Simulation summary

RPA@PBEsol//r2SCAN+rVV10 predicts that amorphous SiO₂ with 4.1 F per nm², with adsorbed HF (coverage 0.69 per nm², intact) (remark: not checked against measurements; one small patch, and a learned potential made the glass; the surface is metastable, as it has a lower form) has an adsorption energy (negative if bound) of -0.23 eV.
r2SCAN+rVV10//rev-vdW-DF2 gives CoCl₂ on Si-terminated CoSi₂(111) (remark: the same calculation in rev-vdW-DF2 missed its lab check) an adsorption energy (negative if bound) of -2.99 eV and a formation energy (against Co(s), HCl(g) and H2(g)) of -2.08 eV.
r2SCAN+rVV10 gives (3-aminopropyl)triethoxysilane adsorbed on bare TiN(100) (coverage 0.56 per nm², intact) (remark: this method missed its lab check) an adsorption energy (negative if bound) of -2.45 eV.
rev-vdW-DF2//r2SCAN+rVV10 gives adsorbed W(CO)₆ on a fluorinated α-Al₂O₃ (0001) surface carrying 15.3 bridging F atoms per nm² (coverage 0.73 per nm², intact) (remark: not checked against measurements) an adsorption energy (negative if bound) of -0.30 eV.
HSE06-D3//r2SCAN+rVV10 gives H₂O on Si₀.₅Ge₀.₅(100) whose Si–Ge dimers carry OH on Si and H on Ge, alternating sides along the row (coverage 0.82 per nm², intact) (remark: not checked against measurements; one random arrangement of the alloy) an adsorption energy (negative if bound) of -0.65 eV.
r2SCAN+rVV10//rev-vdW-DF2 predicts that HCl adsorbed on the Cl-precovered (3.2 nm⁻²), Si-terminated (112) surface of tetragonal MoSi₂ (1.24 nm² cell) (remark: the same calculation in rev-vdW-DF2 missed its lab check on clean surfaces) has an adsorption energy (negative if bound) of -0.36 eV and a change in adsorption energy from the clean surface (positive if weaker) of -0.07 eV.
rev-vdW-DF2 predicts that SiCl3CH3 adsorbed on Si-terminated PtSi(011) (axes b < a < c) (remark: this method missed its lab check) has an adsorption energy (negative if bound) of -0.41 eV and a formation energy (against CH4(g), SiH4(g), HCl(g) and H2(g)) of -2.79 eV.
r2SCAN+rVV10 gives NO2 adsorbed on bare Cu(111) (coverage 1.14 per nm², intact) (remark: this method missed its lab check) an adsorption energy (negative if bound) of -1.79 eV.
rev-vdW-DF2 gives CH₂C(OH)CHCO on Rh(111) (remark: this method missed its lab check) an adsorption energy (negative if bound) of -3.07 eV and a formation energy (against CH4(g), H2O(g) and H2(g)) of 3.96 eV.
HSE06-D3//r2SCAN+rVV10 predicts that HfCp(NMe2)3 adsorbed on chlorinated rutile TiO2(110), with 2.6 terminal Cl and 2.6 bridging Cl per nm² (coverage 0.87 per nm², intact) (remark: not checked against measurements; the program warned about an electronic state; the gap nearly closes, so it's sensitive to the cell and method; depends on the slab's thickness) has an adsorption energy (negative if bound) of -1.31 eV.
RPBE//rev-vdW-DF2 predicts that SiF₃CH₃ on the Si-terminated C49-TiSi₂(021) surface (a < c < b) (remark: the same calculation in rev-vdW-DF2 missed its lab check) has an adsorption energy (negative if bound) of 0.07 eV and a formation energy (against CH4(g), SiH4(g), HF(g) and H2(g)) of -3.31 eV.
ωB97M-V//r2SCAN+rVV10 gives InMe3 adsorbed on a free monolayer of WSe2 (coverage 0.66 per nm², intact) (remark: not checked against measurements) an adsorption energy (negative if bound) of -0.64 eV.
rev-vdW-DF2 gives GaMe3 adsorbed on θ-TaN(0001), with a full layer of NH in the places of the next N (coverage 1.12 per nm², intact) (remark: not checked against measurements; an idealized termination) an adsorption energy (negative if bound) of -0.50 eV.
rev-vdW-DF2 predicts that O₂(ads) on Ru(0001) with an initial EtCp coverage of 1.9 per nm² (1.59 nm² cell) (remark: this method missed its lab check on clean surfaces; an adsorbed state may be short-lived) has an adsorption energy (negative if bound) of -2.55 eV.
ωB97M-V//r2SCAN+rVV10 predicts that SiH(NMe2)3 adsorbed on hydroxylated monoclinic ZrO2(-111), with 4.5 bridging OH per nm² (coverage 0.75 per nm², intact) (remark: not checked against measurements; a bond of the surface opens) has an adsorption energy (negative if bound) of -1.49 eV.
r2SCAN+rVV10 gives NMe3 adsorbed on bare Co(0001) (coverage 1.19 per nm², intact) (remark: this method missed its lab check) an adsorption energy (negative if bound) of -1.20 eV.
RPBE//rev-vdW-DF2 gives Ir(MeCp)(cod) adsorbed on Ir(111) precovered with 5.6 NH per nm² (1.61 nm² cell, cod: 1,5-cyclooctadiene) (remark: the same calculation in rev-vdW-DF2 missed its lab check on clean surfaces; the layer has a lower arrangement that the search missed; the search may have missed a lower arrangement of the layer) an adsorption energy (negative if bound) of 0.35 eV.
RPBE//rev-vdW-DF2 gives the Si-terminated HfSi(210) slab with SiCl₃CH₃ adsorbed (bulk axes b < c < a) (remark: the same calculation in rev-vdW-DF2 missed its lab check) an adsorption energy (negative if bound) of 0.13 eV and a formation energy (against CH4(g), SiH4(g), HCl(g) and H2(g)) of -1.83 eV.
ωB97M-V//r2SCAN+rVV10 predicts that HBr adsorbed on hydroxylated bixbyite Y2O3(111), with 3.1 bridging OH per nm² (coverage 0.52 per nm², intact) (remark: not checked against measurements; at best metastable, as a reacted form is lower in r2SCAN+rVV10) has an adsorption energy (negative if bound) of -0.41 eV.
r2SCAN+rVV10 predicts that NEt3 adsorbed on β-Si3N4(0001) with 6.0 NH2 and 6.0 NH per nm² (coverage 0.67 per nm², intact) (remark: not checked against measurements) has an adsorption energy (negative if bound) of -0.57 eV.
optB88-vdW//rev-vdW-DF2 gives CH₃NC(CH₃)NCH₂ adsorbed on (100)-oriented, Co/Si-terminated CoSi after prior adsorption of 6.8 SiCl per nm² (1.17 nm² cell) (remark: the same calculation in rev-vdW-DF2 missed its lab check on clean surfaces; the layer rearranges into a higher form than its reference, and a lower one may exist; an adsorbed state may be short-lived; the layer has a lower arrangement that the search missed) an adsorption energy (negative if bound) of -2.00 eV and a change in adsorption energy from the clean surface (positive if weaker) of 1.13 eV.
RPBE-D3//r2SCAN+rVV10 predicts that an otherwise clean buckled-dimer Si(100)-p(2×2) slab with adsorbed atomic Br (coverage 0.85 per nm²) (remark: the same calculation in r2SCAN+rVV10 missed its lab check) has an adsorption energy (negative if bound) of -3.19 eV and an adsorption energy (against half a free Br2 molecule) of -2.07 eV.
r2SCAN+rVV10//rev-vdW-DF2 gives HCN on Si-terminated Mo₅Si₃(110) (remark: the same calculation in rev-vdW-DF2 missed its lab check) an adsorption energy (negative if bound) of -1.77 eV and a formation energy (against CH4(g), NH3(g) and H2(g)) of 1.81 eV.
r2SCAN+rVV10//rev-vdW-DF2 predicts that MoO₂F on the (110) surface of molybdenum precovered with 7.1 carbon atoms per nm² (1.12 nm² cell) (remark: the same calculation in rev-vdW-DF2 missed its lab check on clean surfaces; the surface itself rearranges; the layer has a lower arrangement that the search missed; the search may have missed a lower arrangement of the layer; may include a further rebuilding of the surface) has an adsorption energy (negative if bound) of -6.11 eV and a change in adsorption energy from the clean surface (positive if weaker) of -0.41 eV.